Calculated properties

Compound & Space group & Case & Functional & Remark & Dissolution energy of Ga with elemental bulk Ga and W as reference states [eV] \\
\hline
Si2 W1 & I4/mmm & Ga_W & optB86b-vdW on r2SCAN geometries & not checked against measurements; may not be converged with the cell's size & 4.23 \\